First-principles data

1. HfTaS2Se2 (P3m1): r2SCAN+D3(BJ) lattice constant a 3.560 Å, lattice parameter c 12.12 Å
2. ordered Ge2.5Si4.5C (Cm), gallium substituting for silicon (GaSi) (site 6 of 9), 1 out of 27: r²SCAN lattice constant a 6.475 Å, b 3.740 Å, lattice parameter c 24.68 Å, ⟨d⟩ from the doped site to its 4 NNs 2.347 Å, relative change in mean atomic volume 0.206 %
3. CaMnOS (Cmc21): HSE06 (remark: not the ground state) lattice constant a 3.784 Å, b 13.58 Å, lattice parameter c 5.792 Å, mass density 3.194 g/cc, mean nearest-neighbour (NN) spacing 2.184 Å, smallest interatomic separation 1.983 Å
4. AgCuIn2Te4 (I-42m), zinc substituting for silver (ZnAg), 1 out of 4: r²SCAN lattice constant a 6.398 Å, lattice parameter c 12.59 Å, ⟨d⟩ from the doped site to its 4 NNs 2.703 Å, relative change in mean atomic volume 0.333 %